Computed values

Calculations on the reaction [C4H10O3P]H* + HfI4 → [C4H10O3P]HfI3* + HI at a full inhibitor layer of butylphosphonic acid (bound by BuPO3H2 + OH* → PC4H10O3* + H2O; 3.3 per nm²) on amorphous HfO2 with 6.7 OH per nm² (1.19 nm² cell, gas at 10 Pa) with transition-state theory on optB88-vdW//r2SCAN+rVV10 (remark: not checked against measurements; one patch of a glass that a learned potential made; with estimated vibrations) yield an Arrhenius activation energy for desorption of the gaseous product at 250 °C of 0.51 eV and a log10 of the rate coefficient for desorption of the gaseous product in s⁻¹ at 250 °C of 10.5. Calculations on the reaction O-H* + Ru(EtCp)(NC4H4) → O-Ru(EtCp)* + pyrrole (Ru(EtCp)(NC4H4) = (ethylcyclopentadienyl)(pyrrolyl)ruthenium) at a full inhibitor layer of bis(dimethylamino)dimethylsilane (bound by SiMe2(NMe2)2 + H* → SiC4H12N* + C2H7N; 2.1 per nm²) on amorphous SiO2 with 4.1×10¹⁴ OH/cm² (1.45 nm² cell, gas at 10 Pa) with transition-state theory on r2SCAN+rVV10 (remark: not checked against measurements; one patch of a glass that a learned potential made; the slab has a lower form; with estimated vibrations) yield an Arrhenius activation energy for desorption of the gaseous product at 250 °C of 0.80 eV, a log10 of the pre-exponential factor for product desorption in s⁻¹ at 250 °C of 17.7 and a log10 of the rate coefficient for desorption of the gaseous product in s⁻¹ at 250 °C of 10.0. Calculations on the reaction O-H* + Hf(MeCp)2Me2 → O-Hf(MeCp)2Me* + CH4 (Hf(MeCp)2Me2 = dimethylbis(methylcyclopentadienyl)hafnium) on β-Si3N4(0001) slab carrying 6.0 OH and 6.0 NH surface groups per nm² (1.50 nm² cell, gas at 10 Pa) with transition-state theory on ωB97M-V//r2SCAN+rVV10 (remark: not checked against measurements; the slab has a lower form) yield an Arrhenius activation energy for desorption of the gaseous product at 250 °C of 0.07 eV and a log10 of the rate coefficient for desorption of the gaseous product in s⁻¹ at 250 °C of 12.1. Calculations on the reaction [C5H7O2]* + Mo(C6H6)2 → [C5H7O2]Mo(C6H6)* + C6H6 at a full inhibitor layer of acetylacetone (enol) (bound by Hacac + OH* → C5H7O2* + H2O; 3.6 per nm²), less one molecule per cell, on amorphous Al2O3 with 7.2×10¹⁴ OH/cm² (1.11 nm² cell, gas at 10 Pa) with transition-state theory on rev-vdW-DF2//r2SCAN+rVV10 (remark: not checked against measurements; one patch of a glass that a learned potential made; the slab has a lower form; with estimated vibrations) yield an Arrhenius activation energy for desorption of the gaseous product at 250 °C of 0.28 eV and a log10 of the rate coefficient for desorption of the gaseous product in s⁻¹ at 250 °C of 12.7.